DFT results

With HISS, we obtain for the (1 1 0) surface of Ag2GeTe3 (space group Cmc21) (6.6 Å slab) an electron affinity χ of 4.1 eV.

Calculations on an Al atom occupying a Si lattice site (Al_Si) in CoIrFe4Si2 (space group P-4m2) (1 of 8 replaced) with HSE06 (remark: doubtful: it includes the strain energy of another functional's geometry) yield a substitutional energy of -0.1 eV.

With HSE12s, we obtain for the (1 1 0) surface of GaAg2PdF6 (space group P-1) (9.7 Å slab) (remark: doubtful: the cells may differ in a second way, such as a distortion that only some of them made, so their differences needn't come from the stated change) a WF of 6.3 eV.

Calculations on Pd substituting for Mo in beta-MoB2 (space group R-3m) (12.5% Pd) with TM yield a density of states within about 0.4 eV of the Fermi energy of 0.366 states/eV per atom.

With PBEsol, we obtain for a Fe atom occupying a Co lattice site (Fe_Co) (site 2 of 2) in cobalt pyroborate (space group P-1) (1 of 8 replaced) a total magnetic moment per cell of 25 μB and a largest local spin magnetic moment μ_spin of 3.612 μB.

With HSE06, we obtain for Sc4Mg5Ca (space group P4/mmm) a density of states within about 0.4 eV of the Fermi energy of 0.743 states/eV per atom.

With r²SCAN+D3(BJ), we obtain for a neutral Ga vacancy defect (Vac_Ga) (8-fold site) in Ga9Cu2Ca3 (space group C2/m) (28-atom simulation cell) a density of states within about 0.4 eV of the Fermi energy of 0.282 states/eV per atom.

With SOGGA, we obtain for AlGa3In2P4Sb2 (space group Cm) an energy of mixing ΔE_mix (reference states: In5AlP4Sb2 and Ga5AlP4Sb2, both in space group Cm) of 8.883 meV per atom.